Hf3Sn3N8 in R-3m, neutral N vacancy (next to 2 Hf and 2 Sn), 28-atom cell / GGA-PBEsol (remark: doubtful) / net spin moment of the cell: 0.170 μB / largest spin moment on one atom: 0.020 μB